We ran DFT-PBEsol on Mg2 S1 Se3 Zn2 (P3m1, trigonal) (remark: without LO-TO splitting) and found that its highest-frequency Γ mode without LO–TO splitting is 338 cm^-1.